formula & symmetry & case & experiment & method & remark & result \\
\hline
tetragonal PbTiO$_{3}$ & P4mm, #99 & -1% [100] uniaxial strain & unstrained PbTiO3 (tetragonal, P4mm): a = 3.902, c = 4.147 Å & r²SCAN & doubtful: two programs disagree under PBEsol & c-axis length 4.544 Å; minimum distance from O to its nearest neighbors 1.741 Å \\
TiS & P63/mmc & -1.6% biaxial strain in the (10-10) plane & unstrained TiS (NiAs type, P63/mmc): a = 3.299, c = 6.38 Å (298 K); unstrained TiS (hexagonal, P63/mmc): density 4.46 g/cm³ (theoretical density) & r²SCAN & - & c-axis length 6.313 Å; theoretical density 4.546 g/cm³; mean distance to the closest neighbouring atom 2.455 Å; minimum distance from S to its nearest neighbors 2.455 Å; longest S bond length in the first coordination shell 2.470 Å; ε$_{zz}$ (z normal to the (10$\bar{1}$0) plane) 1.679 % \\